Calculated properties

* boron on the silicon site near the interface of HfO₂/SiO₂ on Si₀.₇₅Ge₀.₂₅(001) strained to silicon, d = 0.0 Å into Si₀.₇₅Ge₀.₂₅, measured from interface 1 (SiO₂ on the upper (001) face of Si₀.₇₅Ge₀.₂₅): HISS (remark: one site in one model; one charge is only metastable; includes a wider rearrangement of the stack; the same calculation in HSE06 missed its lab check) Et − Ev (+1/0), Si₀.₇₅Ge₀.₂₅ -1.00 eV
* interstitial O near the interface of SiO₂ on Si₀.₇₅Ge₀.₂₅(001) strained to Si, 1.8 Å into Si₀.₇₅Ge₀.₂₅ from interface 1, Si coordination 2 (charge 0) and 2 (charge -2): hybrid DFT (HSE06) (remark: one site in one model; one charge is only metastable; its rebonding leaves an atom further out short of a bond; the defect moves or rebonds away from this site; its depth differs with its charge; this method missed its lab check) Et − Ev (0/-1), Si₀.₇₅Ge₀.₂₅ 3.79 eV, Ec − E(0/-1), Si₀.₇₅Ge₀.₂₅ -2.87 eV, Et − Ev (0/-1), a-SiO₂ 7.57 eV, separation between the amorphous SiO₂ conduction-band edge and the 0/-1 trap level, EC − Et -0.10 eV
* B on Si's site with added H near the interface of pseudomorphic Si0.75Ge0.25 on Si(001), in the Si₀.₇₅Ge₀.₂₅, 0.7 Å away from interface 1: HISS (remark: one site in one model; one charge is only metastable; the passivant doesn't stay bonded at the defect; the same calculation in HSE06 missed its lab check) Et − Ev (0/-1), Si₀.₇₅Ge₀.₂₅ 2.11 eV, Et − Ev (0/-2), Si₀.₇₅Ge₀.₂₅ 1.40 eV